## α-quartz silica (P3_221), Ge–Cu defect pair (Ge_Si–Cu_i), charge +2, spin 1/2, about C1 symmetry, nucleus: O with 1 Si at 1.68 Å, 1 Ge at 1.78 Å and 1 Cu at 2.16 Å, 2.16 Å from the atom with the most spin
r2SCAN on HSE06 geometries results
remark: the sign means little, as η is near 1
quadrupole coupling eQVzz/h of ¹⁷O: 5.59 MHz